Computed values

diamond cubic Si, complex formed by a substitutional Ge impurity and a substitutional N impurity, charge 0, spin 1/2, about C3v symmetry, nucleus: Si with 4 Si at 2.35 to 2.36 Å, 5.86 Å from the atom with the most spin, mean of 3 alike by DD-PBE0 on HSE06 geometries (remark: sensitive to the k-mesh) → net unpaired spin inside the atomic Voronoi polyhedron 0.019 electrons